{"compound": "1T-SnSSe", "method": "PBE+D3(BJ)", "volume [Å³ per atom]": 24}
{"compound": "tetragonal SrBaHfSnO6", "space_group": "P4/mmm, no. 123", "system": "2/2 superlattice", "method": "MACE-MPA-0 (machine-learned potential)", "energy of formation [eV per atom]": -2.9}
{"compound": "SnZnSe2", "system": "sheet, two layers, turned 180°, Se over Se", "method": "PBE+D3(BJ)", "theoretical band gap [eV]": 0.6}
{"compound": "tetragonal Mn2NiCuBi2", "space_group": "P-4m2, no. 115", "method": "PBE", "net moment [μB per atom]": 1.5}
{"compound": "WS2", "system": "sheet, two layers, parallel, S over W", "method": "r2SCAN", "remark": "doubtful", "ionization potential [eV]": 5.5}
{"compound": "In3Ga3P5As", "space_group": "Cm", "system": "1 + 1 superlattice", "method": "GFN1-xTB (tight binding)", "transverse speed of sound in a polycrystal [km/s]": 2.556, "elastic Debye temperature [K]": 294.4}
{"compound": "monoclinic InGaAl2P4", "space_group": "Pm, no. 6", "system": "1/1 superlattice", "method": "LAK", "theoretical band gap [eV]": 2.0}
{"compound": "orthorhombic Li2AgAuPd2O4", "space_group": "Pmm2, no. 25", "system": "2/2 superlattice", "method": "LDA", "remark": "doubtful: the gap is so narrow that the bands may be inverted", "mean electron mass [electron masses]": 0.83}
{"compound": "trigonal ordered HfSe0.5Te1.5", "space_group": "P3m1, no. 156", "method": "LDA", "density of states within about 0.4 eV of the Fermi level [states/eV per atom]": 0.267}
{"compound": "indium(II) sulfide (InS)", "system": "two-dimensional structure, bilayer, 180° twist, S on top of S", "method": "HSE06", "theoretical band gap [eV]": 2.4}
{"compound": "hexagonal KGeSb", "space_group": "P6_3mc, no. 186", "method": "PBEsol", "bulk modulus [GPa]": 27}
{"compound": "trigonal SnPbSSe", "space_group": "P3m1, no. 156", "system": "1/1 superlattice", "method": "PBE", "energy of formation [eV per atom]": -0.4}